AgCuAl (P3m1), +2.25% shear strain between [1-100] and [11-20]
functional: DFT (LDA)
remark: doubtful: the k-mesh, or the interpolation on it, may be too coarse
density of states within about 0.2 eV of the Fermi energy: 0.294 states/eV per atom

InScY2N4 (#166), +1% (10-10) biaxial strain
functional: PET-MAD-S 1.6+D3(BJ) (machine-learned potential)
volume per atom: 13.3 Å^3/atom

PbAg2SbI (#156)
functional: r2SCAN+rVV10
volume per atom: 29.7 Å^3/atom

ordered Ta1.5Nb0.5O5 (#38)
functional: DFT (PBE)
volume per atom: 17.7 Å^3/atom

PtCo2Fe (#10)
functional: SevenNet-l3i5 (machine-learned potential)
Hill shear modulus: 77.64 GPa
VRH Young's modulus: 208.2 GPa
ν (Hill average): 0.341
longitudinal wave velocity of the polycrystalline aggregate: 5.145 km/s
shear sound speed (polycrystalline): 2.530 km/s
Θ_D (elastic): 363.3 K

VNb4HfN6 (#156)
functional: MACE-MPA-0 (machine-learned potential)
volume per atom: 10.8 Å^3/atom

AgTi2 (#139), 1.5 GPa
functional: DFT (PBEsol)
relative volume variation: -1.175 %

ordered MoSe0.5Te1.5 (#156)
functional: HSE06@PBE
theoretical bandgap: 1.02 eV